Simulation summary

Crystal, System, Method, Remark, Result
amorphous SiO₂ with a surface OH density of 4.1 nm⁻², "reaction O-H* + SiHCl3 → O-SiCl3* + H2 (first ligand exchange), in-plane supercell area of 1.45 nm²", transition-state theory on r²SCAN+rVV10, this method missed its lab check on barriers; one patch of a glass that a learned potential made, "log10 of the rate of crossing the barrier in s⁻¹ (from the gas at 1 Torr, per free site, 100 °C) -7.4; log10 of the rate of crossing the barrier in s⁻¹ (from the gas at 1 Torr, per free site, 200 °C) -5.8; log10 of the rate of crossing the barrier in s⁻¹ (from the gas at 1 Torr, per free site, 300 °C) -4.6; log10 of the rate of crossing the barrier in s⁻¹ (from the gas at 1 Torr, per free site, 400 °C) -3.9; log10 of the rate constant of crossing the barrier in s⁻¹ (from the adsorbed state, 100 °C) -4.1; log10 of the rate constant of crossing the barrier in s⁻¹ (from the adsorbed state, 200 °C) -0.8"
clean Ge(001)-(2×1) capped with a single atomic layer of Si, "reaction Si2H6(g) → SiH3* + SiH3* (dissociative adsorption; the two halves go to the two atoms of one dimer) at whichever two nearby dimer atoms give the lowest path (bare Si and bare Si), A = 2.56 nm² per surface cell", transition-state theory on r²SCAN+rVV10, this method missed its lab check on barriers; a lower path may exist, "log10 of the rate of crossing the barrier in s⁻¹ (from the gas at 1 Torr, per free site, 300 °C) 0.9; log10 of the rate of crossing the barrier in s⁻¹ (from the gas at 1 Torr, per free site, 400 °C) 1.1; log10 of the rate of crossing the barrier in s⁻¹ (from the gas at 1 Torr, per free site, 500 °C) 1.2; log10 of the rate constant of crossing the barrier in s⁻¹ (from the adsorbed state, 300 °C) 6.7; log10 of the rate constant of crossing the barrier in s⁻¹ (from the adsorbed state, 400 °C) 7.6; log10 of the rate constant of crossing the barrier in s⁻¹ (from the adsorbed state, 500 °C) 8.2"
clean Si(001)-2×1 with +3.0% in-plane biaxial strain, "reaction SiH4(g) → SiH3* + H* (dissociative adsorption) at the two atoms of one dimer (bare Si and bare Si), A = 2.51 nm² per surface cell", transition-state theory on rev-vdW-DF2//r²SCAN+rVV10, r2SCAN+rVV10 missed its lab check on barriers, "log10 of the rate of crossing the barrier in s⁻¹ (from the gas at 1 Torr, per free site, 400 °C) 3.3; log10 of the rate of crossing the barrier in s⁻¹ (from the gas at 1 Torr, per free site, 600 °C) 3.2; log10 of the rate of crossing the barrier in s⁻¹ (from the gas at 1 Torr, per free site, 800 °C) 3.2; log10 of the rate of crossing the barrier in s⁻¹ (from the gas at 1 Torr, per free site, 1000 °C) 3.3; log10 of the rate constant of crossing the barrier in s⁻¹ (from the adsorbed state, 400 °C) 10.4; log10 of the rate constant of crossing the barrier in s⁻¹ (from the adsorbed state, 600 °C) 10.8"